HfZrN2 (P-3m1) (-1.5% uniaxial strain along [11-20]) was studied in DFT-r2SCAN, where its avg. transverse strain εT equals 0.313 %. InVP2Br2 (P-6m2) (ε_[1-100] = -2%, uniaxial) was studied in PBE+D3(BJ), where its avg. transverse strain εT equals 0.628 %. Within DFT-PBEsol, InGa5Sc2N8 (P-42m) (+2% uniaxial strain along [001]) is found to have an avg. transverse strain εT of -0.766 %. 21R-SiC (R3m) (ε_[0001] = -1%, uniaxial) was studied in DFT-PBEsol, where its avg. transverse strain εT equals 0.100 %.